Calculated properties

HSE06 gives Sr3Bi2Si3S12 in Ia-3d a calculated band gap of 2.17 eV. HSE06 predicts that Na₄CaSc(PO₄)₃ in R3c, no. 161 has a calculated least direct gap of 6.34 eV. HSE06 gives Ag23InBAs7S32 in Cm a formation energy of -0.19 eV/atom. r2SCAN gives Zr₇C₆O₂ in P3̄m1, no. 164 a formation energy of -1.47 eV/atom. r2SCAN+rVV10 gives SiAs₂Te₄ in P4₂/m, no. 84 (remark: with spin-orbit coupling) an energy above competing phases of 42 meV/atom. TASK gives SrAcAlTiO6 in F-43m a calculated band gap of 3.70 eV. r2SCAN+rVV10 predicts that CuP₃O₈ in P1̄, no. 2 has a volume of 12.4 Å³/atom. r2SCAN gives defect chalcopyrite mercury thiogallate a formation energy of -0.68 eV/atom.